Simulation summary

## α-cristobalite SiO2(101) with a single-silanol density of 4.9 nm⁻², band of the O-H stretch of OH bonded to Si (one mode per cell) at the reacting site after the step Si-O-H* + HfCl4 → Si-O-HfCl3* + HCl (earlier: SiCl4 binds at O-H and loses Cl as HCl, then H2O replaces the grafted group's Cl with OH, releasing HCl (three times)), supercell cross-section 1.6 nm²
DFT (PBEsol) results
remark: not checked against measurements; the product may have lower forms
IIR per cell (E ⊥ surface): 43 km/mol